[r²SCAN+rVV10] lithium calcium germanate (space group I-42m): density ρ = 3.71 g/cm3, formation energy with respect to competing phases = -23 meV per atom, cohesive energy of the solid = 5.11 eV per atom
[r²SCAN+rVV10] ZnBe3Te4 (space group R3m): G = 37 GPa, E-modulus = 91 GPa
[r²SCAN, without spin-orbit coupling, over all directions] CaCd4O5 (space group P-6m2): m_e* = 0.20 m_e
[HSE06] LuBi2O4Br (space group P4/mmm): calculated bandgap = 2.38 eV
[GW (G₀W₀@r²SCAN)] Al3LuC3 (space group P6_3/mmc), start: r²SCAN: calculated bandgap = 0.77 eV
[r²SCAN+rVV10] TlF (space group Pbcm): magnetic moment per atom = 0.00 μ_B/atom
[r2SCAN] Nd2CuGe3 (space group Fmmm): B_0 = 90 GPa
[r2SCAN] Ba(O2)2 (space group C2/c) (remark: the magnetic order is undecided): site magnetic moment (max.) = 0.42 Bohr magnetons, μ_0M_s = 0.32 T, absolute DOS spin polarization at E_F = 100 %, energy gain of the FM state over the most stable alternative spin configuration = 3 meV per magnetic atom